Computed values

With r²SCAN+rVV10, we obtain for an N DB with three Ga back bonds near the SiO2/GaN interfaces on the polar faces (0.9 Å into the GaN from interface 2, the N face, (000-1), of GaN against SiO2, total charge 0, reaction: N-H + H′2 → N-H′ + HH′) (remark: one path at one site in one model; not checked against measurements) a forward activation energy of 2.43 eV, an ETS − EFS of 2.43 eV and a reaction energy ΔEr (EFS − EIS) of 0.00 eV.

With RPBE, we obtain for a regular hafnium–oxygen bond near the interface of HfO2 on germanium(001) (1.8 Å into the amorphous HfO2 from interface 1, the upper (001) face of Ge against HfO2, total charge 0, reaction: among the atoms of Hf-O + HF, a step that breaks O-Hf, O-Hf, O-Hf, O-Hf, Hf-O and O-H and forms O-Hf and O-H) (remark: one path at one site in one model; a more direct path may be much lower; not checked against measurements) a forward activation energy of 1.85 eV and an ETS − EFS of 2.23 eV.

Calculations on O vacancy close to the Ge(001)/GeO2 interface (5.1 Å into the amorphous GeO2 from interface 2, total charge 0, reaction: Ge-Ge + a free H atom → Ge• + H-Ge, or a bridge of H) with RPBE (remark: one path at one site in one model; the start was held apart, and is no minimum; a doubtful saddle; may include a change elsewhere in the stack; no saddle lies above both ends; not checked against measurements) yield a forward activation energy of 0.00 eV.

With r2SCAN, we obtain for a Si dangling bond with two C back-bonds and one N back-bond near the nitridated SiO2/4H-SiC(11-20) interface (0.6 Å into the 4H-SiC from interface 1, total charge 0, reaction: Si-H + NH3 → Si-NH2 + H2) (remark: one path at one site in one model; the bonds that change differ from those named; not checked against measurements) a forward activation energy of 0.87 eV and an ETS − EFS of 1.56 eV.

Calculations on a regular Si-N bond near the interface of nitrided SiO2 on Si0.75Ge0.25(110) strained to Si (0.2 Å into the amorphous SiO2 from interface 1, total charge 0, reaction: Si-N + H2 → Si-H + H-N) with HISS (remark: one path at one site in one model; may include a change elsewhere in the stack; not checked against measurements) yield a forward activation energy of 1.19 eV, an ETS − EFS of 2.10 eV and a reaction energy ΔEr (EFS − EIS) of -0.91 eV.

With HISS, we obtain for an oxygen vacancy close to the Si(001)–SiO2 interface in structural model 3 (0.9 Å into the Si from interface 1, total charge 0, reaction: among the atoms of Si-Si + NH3, a step that breaks N-H and forms Si-H) (remark: one path at one site in one model; a more direct path may be much lower; not checked against measurements) a forward activation energy of 0.43 eV and an ETS − EFS of 0.97 eV.

Calculations on an intact Si–Si bond near the interface between SiO2 and relaxed Si0.5Ge0.5(001) (0.7 Å into the Si0.5Ge0.5 from interface 2, total charge 0, reaction: Si-Si + HF → Si-F + H-Si) with r2SCAN (remark: one path at one site in one model; not checked against measurements) yield a forward activation energy of 1.50 eV, an ETS − EFS of 1.72 eV and a reaction energy ΔEr (EFS − EIS) of -0.22 eV.

With r²SCAN+rVV10, we obtain for an As dangling-bond centre with one As, one Ga and one In neighbour near the interface of Al2O3 and As-terminated In0.5Ga0.5As(001) (1.3 Å into the In0.5Ga0.5As from interface 1, the upper As-terminated (001) face of In0.5Ga0.5As against Al2O3, total charge 0, reaction: among the atoms of As• + HCl, a step that breaks Al-O and Cl-H and forms As-H, Al-Cl, O-Al, O-Al, Al-O and Al-Cl) (remark: one path at one site in one model; a more direct path may be much lower; may include a change elsewhere in the stack; the start is hardly a minimum; not checked against measurements) a forward activation energy of 0.02 eV.